First-principles data

formula, space group, system, method, remark, result
Hf2ZrVMn2Si4, Cm, +2.4% uniaxial strain along [010], MGGAC, "doubtful: the average over energy may be far from the value at the Fermi level itself, and can even change the other way", density of states within about 0.2 eV of the Fermi level 0.610 states/eV per atom
Sb2Te3, "R-3m, rhombohedral", -, rev-vdW-DF2, doubtful, density of states within about 0.2 eV of the Fermi level 0.272 states/eV per atom
rock-salt HgTe, "Fm-3m, cubic", at a pressure of 3 GPa, WC, -, density of states within about 0.2 eV of the Fermi level 0.525 states/eV per atom; mean Fermi velocity 9.049 10⁵ m/s
Pd3MnTi4, "P4/mmm, tetragonal", -, HISS, -, density of states within about 0.2 eV of the Fermi level 0.557 states/eV per atom
GaAu2Ti, "P4/mmm, tetragonal", -, PBEsol+SOC, -, "density of states within about 0.2 eV of the Fermi level 0.687 states/eV per atom; largest spin moment on one atom 0.619 μB; largest orbital moment on one atom, in size 0.021 μB"
Pt3Cu4, R3m, at 1.5 GPa, LDA, -, density of states within about 0.2 eV of the Fermi level 0.502 states/eV per atom
Ti6CSb, "R-3, rhombohedral", -, HSE06, -, density of states within about 0.2 eV of the Fermi level 0.354 states/eV per atom
Ni3VSe4, "P-42m, tetragonal", -1% biaxial strain parallel to (001), optB88-vdW, -, density of states within about 0.2 eV of the Fermi level 1.053 states/eV per atom
Ni4CoFe3, "P4/mmm, tetragonal", -, r2SCAN, -, density of states within about 0.2 eV of the Fermi level 0.608 states/eV per atom; spin polarisation near the Fermi level -53.92 %; largest spin moment on one atom 2.836 μB
AlLi2Ba, "Cmcm, orthorhombic", -, r2SCAN, -, density of states within about 0.2 eV of the Fermi level 0.722 states/eV per atom
Ni5MnP, "P4/mmm, tetragonal", -, TASK, -, density of states within about 0.2 eV of the Fermi level 0.489 states/eV per atom; spin polarisation near the Fermi level 5.04 %; largest spin moment on one atom 3.910 μB
In3Cd2ZnNb, "C2/m, monoclinic", -, vdW-DF, -, density of states within about 0.2 eV of the Fermi level 0.279 states/eV per atom
InAu, "Pnma, orthorhombic", "ε_[100] = +3.6%, uniaxial", rev-vdW-DF2, -, density of states within about 0.2 eV of the Fermi level 0.317 states/eV per atom
NiPdPt2Co2, "P4mm, tetragonal", +0.75% biaxial strain parallel to (001), mBEEF, -, density of states within about 0.2 eV of the Fermi level 0.869 states/eV per atom; spin polarisation near the Fermi level -65.72 %; largest spin moment on one atom 2.136 μB
Nb3Si2, "P4/mbm, tetragonal", +0.8% biaxial strain parallel to (100), r2SCAN, -, "density of states within about 0.2 eV of the Fermi level 0.634 states/eV per atom; energy relative to the unstrained cell 2.044 meV/atom; mean in-plane stress, positive in tension 2.869 GPa"
Sn2NbTiAs2, "P4mm, tetragonal", -, LDA, -, density of states within about 0.2 eV of the Fermi level 0.336 states/eV per atom